Calculated properties

| Crystal | Case | Method | Remark | Result |
|---|---|---|---|---|
| bare (10-10) face of ruthenium | reaction aniline → NHPh* + H* (by N-H scission), 0.92 nm² periodic slab model | r2SCAN+rVV10 | not checked against measurements; its electronic state is in doubt; r2SCAN+rVV10's magnetism here may be an artefact | reaction energy (from the separated reactants to the adsorbed products, with the surface annealed) -3.80 eV |
| SiHCl2* → SiHCl* + Cl* on Cu(111) | - | RPBE//rev-vdW-DF2 | not checked against measurements | reaction energy (each species adsorbed separately) 0.17 eV |
| hydrogen transfer from adsorbed NH2 to the N-terminated ε-TaN(10-11) surface to form adsorbed NH | - | r2SCAN+rVV10//rev-vdW-DF2 | not checked against measurements | reaction energy (each species adsorbed separately) -0.66 eV |
| amorphous Si3N4 with 4.3 NH2 and 4.3 NH per nm² | reaction [C11H19O2]* + Ru(tmm)(CO)3 → [C11H19O2]Ru(tmm)(CO)2* + CO (Ru(tmm)(CO)3 = tricarbonyl(trimethylenemethane)ruthenium) at a full inhibitor layer of 2,2,6,6-tetramethyl-3,5-heptanedione (enol) (bound by Hthd + NH2* → C11H19O2* + NH3; 1.7 per nm²), 1.16 nm² cell | r2SCAN+rVV10 | not checked against measurements; its edge-sharing tetrahedra may be unusually reactive; one patch of a glass that a learned potential made; the slab has a lower form | reaction energy (from the separated reactants to the adsorbed products) 1.60 eV; reaction energy (from the separated reactants to the separated products) 1.62 eV |
| scission of surface-bound Ir(C2H4)(CO)3 into surface-bound Ir(CO)3 and C2H4 on Ir(111) | - | rev-vdW-DF2 | this method puts whole depositions too far uphill; a ligand is bound by another atom than usual | reaction energy (each species adsorbed separately) 0.05 eV |
| reaction Si(CH3)2(N(C(CH3)(NCH3))(CH3))* → Me-amd* + Si(CH3)2* on Ni(111) | Me-amd: N,N'-dimethylacetamidinate | RPBE//rev-vdW-DF2 | not checked against measurements | reaction energy (each species adsorbed separately) -0.20 eV |
| elementary step SiHCl* + * → SiCl* + H* on Mo3Si(110) with Si termination | - | optB88-vdW//rev-vdW-DF2 | not checked against measurements | reaction energy (each species adsorbed separately) 0.26 eV |
| reaction Ti(Cp)* → Ti(cyclo[CCHCHCHCH])* + H* on N/Ti-terminated TiN(100) | - | rev-vdW-DF2 | this method puts whole depositions too far uphill | reaction energy (each species adsorbed separately) 0.96 eV |
| dissociation step Mo(NH2)(HF)F3(ad) → Mo(NH2)F3(ad) + HF(ad) on β-Mo2N(001) with mixed Mo/N termination | - | rev-vdW-DF2 | this method puts whole depositions too far uphill | reaction energy (each species adsorbed separately) -0.09 eV |
| bare W(110) | reaction Si2Cl6 → Si2Cl5* + Cl*, 1.13 nm² cell | rev-vdW-DF2//r2SCAN+rVV10 | not checked against measurements | reaction energy (from the separated reactants to the adsorbed products) -3.61 eV |
| the reaction SiO* → O* + Si* on Mo(110) | - | r2SCAN+rVV10//rev-vdW-DF2 | not checked against measurements | reaction energy (each species adsorbed separately) -1.07 eV |
| HCN* dissociation to CH* + N* on CN/Rh(111) with 2.0 CN species/nm² | periodic surface cell of 1.01 square nanometres | optB88-vdW//rev-vdW-DF2 | not checked against measurements | reaction energy (each species adsorbed separately) -0.63 eV |
| the reaction CH3C(O)CHC(CH2)O* → CH3C(O)CHCCH2* + O* on Si-terminated NiSi2(111) | - | optB88-vdW//rev-vdW-DF2 | not checked against measurements | reaction energy (each species adsorbed separately) 0.07 eV |
| Cu2O(100) slab with 5.6 bridge-bonded OH per nm² (native Cu oxide model) | reaction OH* + EtOH → OEt* + H2O (EtOH = ethanol), 1.43 nm² periodic slab model | r2SCAN+rVV10 | not checked against measurements | reaction energy (from the separated reactants to the adsorbed products) -0.70 eV; reaction energy (from the separated reactants to the separated products) -0.18 eV; desorption energy of the gaseous product 0.53 eV |
| the reaction HCN* → CN* + H* on Hf/N-terminated HfN(100) | - | r2SCAN+rVV10//rev-vdW-DF2 | not checked against measurements; the program warned about an electronic state | reaction energy (each species adsorbed separately) -0.53 eV |
| the reaction SiIN(C(CH3)(NCH3))(CH3)* → Me-amd* + SiI* on Si-terminated MnP-type RhSi(011) (axes b < a < c) | Me-amd: N,N'-dimethylacetamidinate | rev-vdW-DF2 | not checked against measurements | reaction energy (each species adsorbed separately) 0.42 eV |
| reaction chain-C6* → 2 CCC* on Si-terminated tetragonal WSi2(112) | chain-C6: a chain of bare carbon atoms | rev-vdW-DF2 | not checked against measurements; the surface itself rearranges | reaction energy (each species adsorbed separately) 0.65 eV |
| amorphous hydrogenated silicon nitride (SiN:H) with 20 atomic percent hydrogen (simulation cell Si44N62H26) | reaction Si-H + NH3 → Si-NH2 + H2 of one molecule with one Si-H bond, cleavage of one 1.48 Å bond chosen for a low-lying transition state, the Si under attack having one H neighbor at 1.48 Å and three N at 1.78, 1.81 and 1.82 Å, the leaving H bonded to 1 Si | rev-vdW-DF2 on r2SCAN+rVV10 geometries | the same calculation in r2SCAN+rVV10 missed its lab check on reaction energies; the glass is a bond-switching model | reaction energy (from the free gas and the empty glass, with the by-product removed to the gas, negative if favourable) -0.87 eV |
| ligand dissociation step Al(L)Cl* → AlCl* + L* (L = N,N'-dimethylacetamidinate) on the Al/Co-terminated CoAl(110) slab | Me-amd: N,N'-dimethylacetamidinate | RPBE//rev-vdW-DF2 | this method puts whole depositions too far uphill | reaction energy (each species adsorbed separately) 0.30 eV |
| SiClF3_ads → SiF3_ads + Cl_ads on silicon-terminated TiSi2(111) with the C54 structure | - | rev-vdW-DF2 | not checked against measurements | reaction energy (each species adsorbed separately) -0.49 eV |
| amorphous SiO2 surface with an OH density of 4.1 nm⁻² | reaction O-H* + Hf(OiPr)4 → O-Hf(OiPr)3* + iPrOH (Hf(OiPr)4 = tetraisopropoxohafnium) at a full inhibitor layer of acetic acid (bound by AcOH + OH* → C2H3O2* + H2O; 3.4 per nm²), 1.45 nm² periodic slab model | rev-vdW-DF2//r2SCAN+rVV10 | not checked against measurements; one patch of a glass that a learned potential made; the slab has a lower form | reaction energy (from the separated reactants to the adsorbed products) -0.82 eV |
| hydrogenated a-SiCN containing 39 atom % H (Si36N22C28H54 supercell) | reaction Si-CH3 + HF → Si-F + CH4 of one molecule with one Si-CH3 bond, lowest value found among bonds of this type | r2SCAN+rVV10 | this method missed its lab check on reaction energies; the glass is a bond-switching model | reaction energy (from the free gas and the empty glass, with the by-product removed to the gas, negative if favourable) -2.21 eV |
| amorphous WO3 surface bearing 4.1 OH groups per square nanometer, a model of the native oxide on W metal | reaction O-H* + MoOCl4 → O-MoCl4(OH)*, 1.46 nm² periodic slab model | rev-vdW-DF2//r2SCAN+rVV10 | not checked against measurements; one patch of a glass that a learned potential made; other bonds change too | reaction energy (from the separated reactants to the adsorbed products) -0.21 eV |
| *AlH3F + *TiF3 → *TiHF3 + *AlH2F on Al-terminated Al3Ti(110) | - | rev-vdW-DF2 | this method puts whole depositions too far uphill | reaction energy (each species adsorbed separately) -0.62 eV |